formula; case; functional; remark; result
Ca-doped wurtzite ZnO with Ca on 25% of cation sites; (0001)-oriented film at 0% biaxial strain, single Zn36Ca12O48 special quasirandom structure, monodomain; r²SCAN+rVV10; not checked against measurements; "piezoelectric coefficient e33 1.82 C m⁻²; piezoelectric coefficient e31 -0.64 C m⁻²; piezoelectric coefficient e15 -0.45 C m⁻²; effective piezoelectric stress coefficient e31,f of a clamped film -2.01 C m⁻²"
polar Pca2₁ HfO2 with cation-site fractions of 6.25% La and 6.25% Nb; (001) layer strained biaxially by +2%, random alloy modelled by a single Hf28La2Nb2O64 SQS, no domain walls, long axis as 1 and polarization direction as 3, fluorite taken as the nonpolar reference; PBEsol; not checked against measurements; "piezoelectric coefficient e33 -2.28 C m⁻²; piezoelectric coefficient e31 -3.61 C m⁻²; piezoelectric coefficient e32 -2.06 C m⁻²; piezoelectric coefficient e15 -0.67 C m⁻²; piezoelectric coefficient e24 0.43 C m⁻²"
Ce-alloyed polar Pca2₁ Hf0.5Zr0.5O2 with Ce on 12.5% of cation sites; (111) layer strained biaxially by -2%, random alloy modelled by a single Hf14Zr14Ce4O64 SQS, no domain walls, long axis as 1 and polarization direction as 3, fluorite taken as the nonpolar reference; LDA; not checked against measurements; "piezoelectric coefficient e33 -2.20 C m⁻²; piezoelectric coefficient e31 -0.64 C m⁻²; piezoelectric coefficient e32 -1.50 C m⁻²; piezoelectric coefficient e15 0.05 C m⁻²; piezoelectric coefficient e24 0.91 C m⁻²"
(Mg, Ta)-codoped w-AlN with Mg on 25% and Ta on 12.5% of cation sites; (0001)-oriented film at -1% biaxial strain, single Al30Mg12Ta6N48 special quasirandom structure, monodomain; r2SCAN; not checked against measurements; "piezoelectric coefficient e33 1.67 C m⁻²; piezoelectric coefficient e31 -0.59 C m⁻²; piezoelectric coefficient e15 -0.33 C m⁻²; effective piezoelectric stress coefficient e31,f of a clamped film -1.29 C m⁻²"
B-doped wurtzite Al0.67Sc0.33N with B on 16.7% of cation sites; fully relaxed, single Al24Sc16B8N48 SQS, single domain; r2SCAN; not checked against measurements; "piezoelectric coefficient e33 2.37 C m⁻²; piezoelectric coefficient e31 -0.61 C m⁻²; piezoelectric coefficient e15 -0.15 C m⁻²; effective piezoelectric stress coefficient e31,f of a clamped film -2.00 C m⁻²"
Ge-doped polar orthorhombic (Pca2_1) ZrO2 with Ge on 3.12% of the cation sites and uncompensated vacancies on 1.56% of the O sites; cell and ions relaxed to zero stress, single Zr31GeO63 SQS cell, single-domain state, 1 along the long axis, 3 along P measured from the fluorite phase; r²SCAN+rVV10; not checked against measurements; "piezoelectric coefficient e33 -1.70 C m⁻²; piezoelectric coefficient e31 -1.68 C m⁻²; piezoelectric coefficient e32 -1.96 C m⁻²; piezoelectric coefficient e15 -0.39 C m⁻²; piezoelectric coefficient e24 0.71 C m⁻²"
Zn,O-codoped wurtzite Al0.75Sc0.25N with 8.33% of the cation sites occupied by Zn and 8.33% of the anion sites by O; fully relaxed, single Al32Sc12Zn4N44O4 SQS, single domain; PBEsol; not checked against measurements; "piezoelectric coefficient e33 2.44 C m⁻²; piezoelectric coefficient e31 -0.73 C m⁻²; piezoelectric coefficient e15 -0.29 C m⁻²; effective piezoelectric stress coefficient e31,f of a clamped film -2.17 C m⁻²"
La-doped wurtzite Al0.67Sc0.33N with La on 16.7% of cation sites; (0001)-oriented film at -2% biaxial strain, single Al24Sc16La8N48 special quasirandom structure, monodomain; r²SCAN+rVV10; not checked against measurements; "piezoelectric coefficient e33 1.65 C m⁻²; piezoelectric coefficient e31 -0.82 C m⁻²; piezoelectric coefficient e15 -0.68 C m⁻²; effective piezoelectric stress coefficient e31,f of a clamped film -1.69 C m⁻²"
polar Pca2₁ ZrO2 with cation-site fractions of 6.25% Sc and 6.25% V; cell and ions relaxed to zero stress, single Zr28Sc2V2O64 SQS cell, single-domain state, 1 along the long axis, 3 along P measured from the fluorite phase; r2SCAN; not checked against measurements; "piezoelectric coefficient e33 -1.80 C m⁻²; piezoelectric coefficient e31 -2.31 C m⁻²; piezoelectric coefficient e32 -2.26 C m⁻²; piezoelectric coefficient e15 -0.48 C m⁻²; piezoelectric coefficient e24 0.69 C m⁻²"
polar orthorhombic (Pca21) HfO2 with Sc on 6.25% of the cation sites and compensating vacancies on 1.56% of the O sites; (001) film at +3% biaxial strain, one quasi-random Hf30Sc2O63 cell, single domain, axis 1 the long one and 3 along the polarization as counted from fluorite; PBEsol; not checked against measurements; "piezoelectric coefficient e33 -2.33 C m⁻²; piezoelectric coefficient e31 -3.85 C m⁻²; piezoelectric coefficient e32 -2.10 C m⁻²; piezoelectric coefficient e15 -0.78 C m⁻²; piezoelectric coefficient e24 0.27 C m⁻²"
wurtzite AlN with Li on 16.7% of the cation sites and P on 16.7% of the cation sites; stress-free, one quasi-random Al32Li8P8N48 cell, single domain; HSE06; not checked against measurements; "piezoelectric coefficient e33 1.63 C m⁻²; piezoelectric coefficient e31 -0.24 C m⁻²; piezoelectric coefficient e15 -0.19 C m⁻²; effective piezoelectric stress coefficient e31,f of a clamped film -0.81 C m⁻²"
(Mg, Si)-codoped w-AlN with Mg on 25% and Si on 25% of cation sites; fully relaxed, single Al24Mg12Si12N48 SQS, single domain; r2SCAN; not checked against measurements; "piezoelectric coefficient e33 1.42 C m⁻²; piezoelectric coefficient e31 -0.53 C m⁻²; piezoelectric coefficient e15 -0.26 C m⁻²; effective piezoelectric stress coefficient e31,f of a clamped film -0.97 C m⁻²"
wurtzite AlN with Zn on 16.7% of the cation sites and Si on 16.7% of the cation sites; (0001) film at +1% biaxial strain, one quasi-random Al32Zn8Si8N48 cell, single domain; LDA; not checked against measurements; "piezoelectric coefficient e33 1.51 C m⁻²; piezoelectric coefficient e31 -0.52 C m⁻²; piezoelectric coefficient e15 -0.30 C m⁻²; effective piezoelectric stress coefficient e31,f of a clamped film -0.98 C m⁻²"
Pca2₁ Hf0.5Zr0.5O2 with an uncompensated oxygen-vacancy concentration of 3.12% of the O sublattice; (111) layer strained biaxially by 0%, random alloy modelled by a single Hf16Zr16O62 SQS, no domain walls, long axis as 1 and polarization direction as 3, fluorite taken as the nonpolar reference; PBEsol; not checked against measurements; "piezoelectric coefficient e33 -1.77 C m⁻²; piezoelectric coefficient e31 -1.34 C m⁻²; piezoelectric coefficient e32 -1.51 C m⁻²; piezoelectric coefficient e15 -0.21 C m⁻²; piezoelectric coefficient e24 0.72 C m⁻²"
polar orthorhombic ZrO2 (space group 29) with cation-site Gd at 6.25% and compensating O vacancies on 1.56% of the O sublattice; (111) layer strained biaxially by 0%, random alloy modelled by a single Zr30Gd2O63 SQS, no domain walls, long axis as 1 and polarization direction as 3, fluorite taken as the nonpolar reference; PBEsol; not checked against measurements; "piezoelectric coefficient e33 -0.99 C m⁻²; piezoelectric coefficient e31 -0.68 C m⁻²; piezoelectric coefficient e32 -1.48 C m⁻²; piezoelectric coefficient e15 -0.04 C m⁻²; piezoelectric coefficient e24 0.89 C m⁻²"
polar orthorhombic ZrO2 (space group 29) with cation-site Tm at 12.5% and compensating O vacancies on 3.12% of the O sublattice; cell and ions relaxed to zero stress, single Zr28Tm4O62 SQS cell, single-domain state, 1 along the long axis, 3 along P measured from the fluorite phase; PBEsol; "not checked against measurements; functionals disagree widely"; piezoelectric coefficient e33 -0.46 C m⁻²
polar orthorhombic (Pca21) Hf0.5Zr0.5O2 with Ti on 6.25% of the cation sites; (001) film at -1% biaxial strain, one quasi-random Hf15Zr15Ti2O64 cell, single domain, axis 1 the long one and 3 along the polarization as counted from fluorite; r²SCAN+rVV10; not checked against measurements; "piezoelectric coefficient e33 -1.30 C m⁻²; piezoelectric coefficient e31 -1.65 C m⁻²; piezoelectric coefficient e32 -1.88 C m⁻²; piezoelectric coefficient e15 -0.25 C m⁻²; piezoelectric coefficient e24 0.80 C m⁻²"
Pca21-phase HfO2 doped with 3.12% Y and 3.12% Sc (cation-site basis) and containing 1.56% compensating O vacancies (O-site basis); cell and ions relaxed to zero stress, single Hf30YScO63 SQS cell, single-domain state, 1 along the long axis, 3 along P measured from the fluorite phase; HSE06; not checked against measurements; "piezoelectric coefficient e33 -1.16 C m⁻²; piezoelectric coefficient e31 -1.63 C m⁻²; piezoelectric coefficient e32 -1.26 C m⁻²; piezoelectric coefficient e15 -0.26 C m⁻²; piezoelectric coefficient e24 0.53 C m⁻²"
polar orthorhombic (Pca21) ZrO2 with Ga on 6.25% of the cation sites and F on 3.12% of the anion sites; stress-free, one quasi-random Zr30Ga2O62F2 cell, single domain, axis 1 the long one and 3 along the polarization as counted from fluorite; r2SCAN; not checked against measurements; "piezoelectric coefficient e33 -1.52 C m⁻²; piezoelectric coefficient e31 -2.31 C m⁻²; piezoelectric coefficient e32 -1.90 C m⁻²; piezoelectric coefficient e15 -0.47 C m⁻²; piezoelectric coefficient e24 0.82 C m⁻²"
(Zn, Si)-codoped w-Al0.75Sc0.25N with Zn on 4.17% and Si on 4.17% of cation sites; fully relaxed, single Al32Sc12Si2Zn2N48 SQS, single domain; HSE06; not checked against measurements; "piezoelectric coefficient e33 2.21 C m⁻²; piezoelectric coefficient e31 -0.69 C m⁻²; piezoelectric coefficient e15 -0.28 C m⁻²; effective piezoelectric stress coefficient e31,f of a clamped film -1.83 C m⁻²"
(Zn, V)-codoped w-AlN with Zn on 4.17% and V on 2.08% of cation sites; fully relaxed, single Al45Zn2VN48 SQS, single domain; HSE06; not checked against measurements; "piezoelectric coefficient e33 1.51 C m⁻²; piezoelectric coefficient e31 -0.57 C m⁻²; piezoelectric coefficient e15 -0.30 C m⁻²; effective piezoelectric stress coefficient e31,f of a clamped film -1.03 C m⁻²"
Sc-doped wurtzite AlN with Sc on 25% of cation sites; (0001)-oriented film at +2% biaxial strain, single Al36Sc12N48 special quasirandom structure, monodomain; LDA; not checked against measurements; "piezoelectric coefficient e33 3.25 C m⁻²; piezoelectric coefficient e31 -0.76 C m⁻²; piezoelectric coefficient e15 -0.16 C m⁻²; effective piezoelectric stress coefficient e31,f of a clamped film -3.22 C m⁻²"
Sn-doped polar orthorhombic (Pca2_1) HfO2 with Sn on 3.12% of the cation sites and uncompensated vacancies on 1.56% of the O sites; cell and ions relaxed to zero stress, single Hf31SnO63 SQS cell, single-domain state, 1 along the long axis, 3 along P measured from the fluorite phase; PBEsol; not checked against measurements; "piezoelectric coefficient e33 -1.24 C m⁻²; piezoelectric coefficient e31 -1.59 C m⁻²; piezoelectric coefficient e32 -1.50 C m⁻²; piezoelectric coefficient e15 -0.26 C m⁻²; piezoelectric coefficient e24 0.67 C m⁻²"
layer-ordered wurtzite AlN with dopants filling adjoining basal planes in succession (Mg on 12.5% and Hf on 12.5% of all cation sites); Al36Mg6Hf6N48 periodic cell, no epitaxial constraint, relaxed lattice, free of domain walls; r2SCAN; not checked against measurements; "piezoelectric coefficient e33 1.26 C m⁻²; piezoelectric coefficient e31 -0.45 C m⁻²; piezoelectric coefficient e15 -0.41 C m⁻²; effective piezoelectric stress coefficient e31,f of a clamped film -0.88 C m⁻²"